Calculated properties

According to r2SCAN+U, CoTiRuO$_{6}$ [P$\bar{3}$1c, No. 163] has a formation energy from the elements of -1.8 eV per atom.